Calculated properties

[RPBE on rescaled r2SCAN geometries] CoSi2 (cobalt disilicide) in #225, P at a vacancy trap on the Si sublattice (remark: not checked against measurements): base-10 logarithm of the number of vacancies per host atom needed to bind half of the phosphorus atoms at 100 °C = -39.7, base-10 logarithm of the number of vacancies per host atom needed to bind half of the phosphorus atoms at 400 °C = -21.9, base-10 logarithm of the number of vacancies per host atom needed to bind half of the phosphorus atoms at 800 °C = -13.6
[DFT (r2SCAN)] 4H-SiC in P63mc, O on C's site next to a vacancy of C, on the hexagonal site of C and the quasi-cubic site of C, net spin 1 μB at charge +3 and 0 μB at charge +2 (remark: one charge is never the lowest (negative U); the pair isn't bound at some charges; one charge would lose its carrier to a band): ΔQ in the one-dimensional configuration coordinate diagram (+3/+2) = 1.33 amu^½ Å, maximum ionic displacement between the +3 and +2 charge states = 0.15 Å
[HSE06 on r2SCAN geometries] amorphous Ta3N5 with one added Ir atom, +2 charge state, Fermi level at the middle of the gap, averaged over supercells using the most stable site in each (remark: not checked against measurements; a learned potential made the glass; charge or spin leaves the guest in some cells): solution energy relative to a free Ir atom = -6.65 eV
[RPBE] Cu diffusion along the coincidence interface of Ru(0001) with O-terminated α-quartz SiO2(0001), matched at 13:4 surface cells, rotated by 13.9°, SiO2 strained by -0.9% and -0.9% (remark: the same calculation in r2SCAN missed its lab check; an idealized interface): activation enthalpy of diffusion in the [2-1-10] direction, including any defect formation enthalpy = 1.30 eV, activation enthalpy of diffusion in the [01-10] direction, including any defect formation enthalpy = 1.30 eV, change in diffusion activation energy from bulk to boundary (direction of lowest activation energy) = -3.13 eV, Qgb − Qv + E_seg (minimum over directions, E_seg < 0 for segregation) = -4.03 eV